First-principles data

In the lab, PdSeS (PdS2 type) shows a band gap of 0.65 eV. According to HSE06, PdSeS (P21/c) has a theoretical band gap of 0.8 eV.

At the HSEsol level, CdAlGeN3 (Cc) shows a theoretical band gap of 3.0 eV.

At the r²SCAN+D4 level, Hg3Al2Br8 (P-1) shows a theoretical band gap of 2.7 eV.

At the HSE06 level, In2HfSe4 (P3m1) shows a theoretical band gap of 1.5 eV.

At the r2SCAN level, NaBaTaReO6 (F-43m) shows a theoretical band gap of 0.0 eV.

At the HSE06 level, Ca3Al2As4 (C2/c) shows a theoretical band gap of 1.7 eV.

At the PBE level, La4Pd3As4 (Imm2) shows a theoretical band gap of 0.0 eV.

According to HSE06, BaSb2O4 (C2/c) has a theoretical band gap of 2.6 eV.

At the r²SCAN+U+rVV10 level, MoTcCl7 (C2/m) shows a theoretical band gap of 1.6 eV.

According to r²SCAN+rVV10, Cs3Au5Te4 (C2/m) has a theoretical band gap of 1.9 eV.

At the HSE06 level, Sc3C2Cl (C2/m) shows a theoretical band gap of 0.6 eV.

According to r2SCAN, RbNaZrF6 (Cmcm) has a theoretical band gap of 7.5 eV.

At the GW (G₀W₀@r²SCAN) level, Si5P4H10 (P1) (start: r²SCAN) shows a theoretical band gap of 5.1 eV.

According to HSE06, LiMnBi (P4/nmm) has a theoretical band gap of 0.9 eV.

At the HSE06 level, Nb2I5Br3 (P1) shows a theoretical band gap of 1.4 eV.

At the r2SCAN level, NaHgSb (P4/nmm) shows a theoretical band gap of 0.0 eV.

At the r2SCAN level, Zn3SnO2N2 (Pm) shows a theoretical band gap of 0.0 eV.

According to HSE06, Ba5Lu2Hf5O18 (Pm) has a theoretical band gap of 5.0 eV.

According to r2SCAN, Cs2Ag2MnTe4 (C222) has a theoretical band gap of 0.0 eV.

At the HSE06 level, LaYSnI2 (P2/m) shows a theoretical band gap of 0.4 eV.

According to r2SCAN, Mg4CdZnN4 (R-3m) has a theoretical band gap of 1.5 eV.

According to PBE, BaPtGe (I41md) has a theoretical band gap of 0.0 eV.

At the r2SCAN level, LiCaRh4B4 (F222) shows a theoretical band gap of 0.0 eV.

At the r2SCAN level, ScAuGe (P63mc) shows a theoretical band gap of 0.0 eV.